Computed values

Crystal & Space group & Theory & Result & measured \\
\hline
TlTaO$_4$ & I4$_1$md & r2SCAN+rVV10 & theoretical density 9.66 g/cm^3; crystal binding energy relative to isolated atoms 5.81 eV atom⁻¹ & - \\
Ca4EuO5 & P4/nmm & r2SCAN meta-GGA & theoretical density 4.56 g/cm^3; E$_{hull}$ (compound itself excluded from the hull) 17 meV/atom; crystal binding energy relative to isolated atoms 5.64 eV atom⁻¹; density of states at the Fermi level 0.09 per eV per atom & - \\
NaBC3 & Cmmm & r2SCAN meta-GGA & theoretical density 2.24 g/cm^3; E$_{hull}$ (compound itself excluded from the hull) 35 meV/atom; crystal binding energy relative to isolated atoms 6.13 eV atom⁻¹; density of states at the Fermi level 0.01 per eV per atom & - \\
vacancy-ordered double perovskite cesium hexabromotellurate(IV) & - & r2SCAN meta-GGA & theoretical density 4.27 g/cm^3; E$_{hull}$ (compound itself excluded from the hull) -112 meV/atom; crystal binding energy relative to isolated atoms 2.54 eV atom⁻¹ & - \\
NaFeAs (sodium iron arsenide) & P4/nmm & DFT (PBE) & theoretical density 4.66 g/cm^3; E$_{hull}$ (compound itself excluded from the hull) -22 meV/atom; crystal binding energy relative to isolated atoms 3.30 eV atom⁻¹; density of states at the Fermi level 0.18 per eV per atom & - \\
CaSnO3 & R-3 & r2SCAN meta-GGA & theoretical density 5.14 g/cm^3; E$_{hull}$ (compound itself excluded from the hull) 13 meV/atom; crystal binding energy relative to isolated atoms 5.26 eV atom⁻¹ & CaSnO3 (perovskite type, Pnma): density 5.572 g/cm³ (X-ray cell volume) \\
CsKFe$_4$O$_7$ & F$\bar{4}$3m & r2SCAN meta-GGA & theoretical density 4.26 g/cm^3; E$_{hull}$ (compound itself excluded from the hull) 83 meV/atom; crystal binding energy relative to isolated atoms 4.75 eV atom⁻¹ & - \\
PdTiF6 & Fm-3m & r2SCAN meta-GGA & theoretical density 3.42 g/cm^3; crystal binding energy relative to isolated atoms 4.57 eV atom⁻¹ & - \\